Calculated properties

| Crystal | Symmetry | Method | Result |
|---|---|---|---|
| MgNiF$_{4}$ (magnesium nickel fluoride) | I4$_{1}$md | hybrid DFT (HSE06) | highest Ni on-site moment magnitude within atom-centered spheres 1.76 μ_B |
| ushkovite (MgFe$_{2}$(PO$_{4}$)$_{2}$(OH)$_{2}$·8H$_{2}$O) | - | hybrid DFT (HSE06) | highest Fe on-site moment magnitude within atom-centered spheres 4.09 μ_B |
| AgBiF$_{5}$ (silver bismuth fluoride) | C2/c | hybrid DFT (HSE06) | highest Ag on-site moment magnitude within atom-centered spheres 0.60 μ_B |
| SrV3O7 | Pnma | hybrid DFT (HSE06) | highest V on-site moment magnitude within atom-centered spheres 0.71 μ_B |
| Rb$_{2}$MoF$_{6}$ (rubidium molybdenum fluoride) | P-3m1 | hybrid DFT (HSE06) | highest Mo on-site moment magnitude within atom-centered spheres 1.11 μ_B |
| Ba3ZnU2O9 | P-3m1 | hybrid DFT (HSE06) | highest U on-site moment magnitude within atom-centered spheres 0.86 μ_B |
| Cr2(PO4)I | P21/c | hybrid DFT (HSE06) | highest Cr on-site moment magnitude within atom-centered spheres 3.12 μ_B |
| Ca$_{3}$Ti$_{5}$O$_{12}$ (calcium titanium oxide) | C2/c | hybrid DFT (HSE06) | highest Ti on-site moment magnitude within atom-centered spheres 0.69 μ_B |